First-principles data

C4F12P2 (P-1), at 0.5 GPa
functional: rVV10
lowest optical phonon at the zone centre (negative if imaginary): 29.45 cm⁻¹

C3BrN (P21/m), at 2 GPa
functional: r²SCAN+D3(BJ)
lowest optical phonon at the zone centre (negative if imaginary): 54.57 cm⁻¹

Li2TlAsI6 (R-3)
functional: MACE-MPA-0 (machine-learned potential)
lowest optical phonon at the zone centre (negative if imaginary): 24.62 cm⁻¹

Ba2Sr2P2O (I4/mmm), +2% biaxial strain in the (001) plane
functional: SevenNet-0+D3(BJ) (machine-learned potential)
lowest optical phonon at the zone centre (negative if imaginary): 45.62 cm⁻¹

Ta3WCo2 (Fmm2), -1.5% biaxial strain in the (001) plane
functional: EAM (force field)
lowest optical phonon at the zone centre (negative if imaginary): 81.66 cm⁻¹

wurtzite InAs (P63mc), +0.8% uniaxial strain along [0001]
functional: DFT-PBEsol
lowest optical phonon at the zone centre (negative if imaginary): 39.11 cm⁻¹

Ge3As4 (I-43d)
functional: DFT-r2SCAN
lowest optical phonon at the zone centre (negative if imaginary): 54.45 cm⁻¹

SiSTe (R-3m), -0.75% biaxial strain in the (0001) plane
functional: HSE06+D3(BJ)
lowest optical phonon at the zone centre (negative if imaginary): 30.31 cm⁻¹

LiVF6 (C2/m), -1.2% uniaxial strain along [001]
functional: r²SCAN+D3(BJ)
lowest optical phonon at the zone centre (negative if imaginary): -47.49 cm⁻¹
mean electronic relative permittivity: 2.497
long-wavelength refractive index (mean over directions): 1.580

TiAgAl2 (P4mm)
functional: PET-OMat-S (machine-learned potential)
lowest optical phonon at the zone centre (negative if imaginary): 102.4 cm⁻¹

SrHfO3 (Cmcm), on the lattice of SrPtO3
functional: DFT-HSE06
lowest optical phonon at the zone centre (negative if imaginary): 58.84 cm⁻¹

HgBe7S5Se3 (P3m1)
functional: DFT-r2SCAN
lowest optical phonon at the zone centre (negative if imaginary): 28.53 cm⁻¹

Au3AsTe4 (I-42m), +0.75% biaxial strain in the (001) plane
functional: DFT-PBEsol
lowest optical phonon at the zone centre (negative if imaginary): 27.08 cm⁻¹

K2PbSb2 (Ibam)
functional: DFT-HSE06
lowest optical phonon at the zone centre (negative if imaginary): 30.14 cm⁻¹

Al4PAs2Sb (Pmm2)
functional: DFT-r2SCAN
lowest optical phonon at the zone centre (negative if imaginary): 75.97 cm⁻¹
mean lattice thermal conductivity at 300 K: 37.07 W/(m K)
mean lattice thermal conductivity at 300 K with a single isotope of each element: 37.51 W/(m K)

Sc3GaO (Pm-3m)
functional: DFT-r2SCAN
lowest optical phonon at the zone centre (negative if imaginary): 146.8 cm⁻¹